TaZn3 (P4/mmm), Al substituting for Zn (next to 4 Ta and 8 Zn), 1 in 24 / r2SCAN+SOC / density of states N(E) averaged over approximately EF ± 0.4 eV 0.262 states/eV per atom
In8N5As3 (P3m1) / OFR2 / density of states N(E) averaged over approximately EF ± 0.4 eV 0.098 states/eV per atom
Ca6LaTe8 (I4/mmm), neutral Ca vacancy, 30-atom cell / HSE06 / density of states N(E) averaged over approximately EF ± 0.4 eV 0.545 states/eV per atom
RhCo2 (Fd-3m) / r2SCAN / density of states N(E) averaged over approximately EF ± 0.4 eV 0.788 states/eV per atom / spin polarization around the Fermi energy -69.15 % / highest spin moment of any atom 2.084 μ_B